Calculations on the gas-phase electron-impact dissociative ionization e + Ir(PF3)3 → Ir(PF3)2⁺ + PF3 + 2e with r2SCAN-D4//ωB97X-D3(BJ) (remark: not checked against measurements) yield a minimum energy thermochemically required for the reaction at 0 K of 9.62 eV.
With ωB97M-V//ωB97X-D3(BJ), we obtain for the gas-phase dissociative ionization e⁻ + GeMe3(NEt2) → GeMe2(NEt2) + CH3⁺ + 2 e⁻ (remark: not checked against measurements) a minimum energy thermochemically required for the reaction at 0 K of 13.02 eV.
Calculations on dissociative ionization of gas-phase CHI by electron impact to give CH⁺ + I + 2e⁻ with ωB97M-V//ωB97X-D3(BJ) (remark: a ground state's spin is unsure) yield a minimum energy thermochemically required for the reaction at 0 K of 13.28 eV.
With r2SCAN-D4//ωB97X-D3(BJ), we obtain for the gas-phase dissociative ionization e⁻ + GaMe2(iPr) → GaMe(iPr)⁺ + CH3 + 2 e⁻ (remark: not checked against measurements) a minimum energy thermochemically required for the reaction at 0 K of 8.80 eV.